Calculated properties

Calculations on Nb2NiO6 (P1) with DFT-HSE06 yield a magnitude of the largest Ni magnetic moment within atomic spheres of 1.71 μ_B.